Simulation summary

We ran RPBE on boundary diffusion of the substitutional-Ge/Ni-site-vacancy pair along the Σ3 (111) symmetric tilt boundary with [1-10] tilt axis in CsCl-type NiAl (remark: not checked against measurements) and found that its segregation energy relative to the same defect in bulk NiAl (negative = favourable) is -1.26 eV.